[r2SCAN on r2SCAN+rVV10 geometries] hydroxylated m-HfO2(-111) slab with 2.3 singly coordinated and 2.3 bridge-bonded OH groups per nm² of surface, surface O atom (bonded to Hf, and to Hf of the adsorbate; 0.1 Å above the adsorbate-free surface's top heavy atom) beside the adsorbed product of the step O-H* + O-Hf(MeCp)2(OMe)* → (O)2Hf(MeCp)2* + MeOH (earlier: Hf(MeCp)2Me(OMe) binds at O-H and loses Me as CH4), adsorption density 0.76 nm⁻² (remark: the product may have lower forms): ground-state q_Bader(O) = -1.22 e, q_Bader(O) with the core hole (hole charge included) = -0.75 e
[r2SCAN on r2SCAN+rVV10 geometries] α-cristobalite SiO2(101) with 4.9 Si-H per nm², surface O atom (bonded to 2 Si; 0.4 Å below the surface's top heavy atom; one of 16 alike): ground-state q_Bader(O) = -1.63 e, q_Bader(O) with the core hole (hole charge included) = -0.90 e